compound & space group & case & functional & remark & result \\
\hline
wurtzite AlN & P63mc & complex formed by a magnesium substitutional on aluminum and a titanium substitutional on aluminum (Mg_Al–Ti_Al), charge +1, spin 1/2, about Cs symmetry, nucleus: Ti with 4 N at 1.88 to 1.93 Å, part of the defect, 4.99 Å from the atom with the most spin & r²SCAN on HSE06 geometries & transition-metal guests' couplings missed their lab check; in a test radical the isotropic part was over 25% off the all-electron value & ⁴⁷Ti Fermi contact term a_iso -0.72 MHz; dipolar hyperfine constant T for ⁴⁷Ti (A∥ = a_iso + 2T) -0.11 MHz \\
the reaction H2O* → OH* + H* on Al/Cu-terminated θ-CuAl2(101) & - & - & optB88-vdW//rev-vdW-DF2 & the same calculation in rev-vdW-DF2 missed its lab check & E_a from the adsorbed reactant 0.40 eV; apparent activation energy relative to the gas-phase reactant -0.14 eV \\
bare TiN(100) & - & ordered monolayer of the sulfonic acid C10H5F17O3S (R-SO3H → RSO3* + ½ H2, R = 1H,1H,2H,2H-perfluorodecyl) & BEEF-vdW on rev-vdW-DF2 geometries & not checked against measurements; a small difference, which magnifies errors & ΔE_rxn per additional molecule for a coverage change from 2.80 to 3.20 nm⁻² (exothermic if negative) -2.5 eV; ΔE_rxn per additional molecule for a coverage change from 3.20 to 3.74 nm⁻² (exothermic if negative) -3.7 eV \\
W at the coincidence interface of Mo(110) with two sheets of graphene & - & one solute atom per 1.12 nm², matched at 16:22 surface cells, rotated by 6.2°, graphene strained by -0.1% and -2.6% & rev-vdW-DF2 & the same calculation in r2SCAN missed its lab check; an idealized interface, with no sites tried inside the graphene & solute-induced change in the work of separation per solute atom in the Rice-Wang model, solute on the Mo side after fracture (negative = embrittling) 0.01 eV \\